Computed values

Sr2CaSb2 (Cmc21) was studied in DFT-PBEsol, where its directional harmonic mean hole mass ⟨1/mh*⟩⁻¹ equals 0.452 mₑ, its Hill-averaged shear modulus GH equals 12.59 GPa, its polycrystalline Young's modulus (Hill) equals 31.92 GPa, its Hill-averaged Poisson ratio equals 0.268 and its polycrystalline P-wave velocity equals 3.063 km s⁻¹.